Calculated properties

Crystal  Symmetry  Functional  Average bond length from Nb to its 6 closest atoms [Å]  Average bond length from Ta to its 6 closest atoms [Å]
ordered Ta0.5Nb0.5P  Pc, #7  PBEsol  2.520  2.519